Computed values

| Compound | Symmetry | Case | Method | Result |
|---|---|---|---|---|
| tetragonal ordered AlP0.5Sb0.5 | #115 | germanium substitutional on antimony (GeSb), 1 in 8 | DFT (LDA) | calculated largest spacing between adjacent energy levels near the Fermi level 0.304 eV; calculated electronic gap between occupied and empty levels 0.000 eV |
| monoclinic Pb3Se2Te(010) surface | #15 | 6.6 Å film | DFT-r2SCAN | calculated bandgap 0.00 eV |